With PBE0-D3(BJ), we obtain for gaseous NbCl5(NH2Me) a dipole moment of 4.34 D, a HOMO energy of -8.47 eV, a calculated HOMO-LUMO gap of 4.62 eV, a zero-point energy of 197.3 kJ/mol, a standard entropy at 298 K of 477 J/(mol K) and a harmonic wavenumber of the strongest infrared band of 380 cm-1.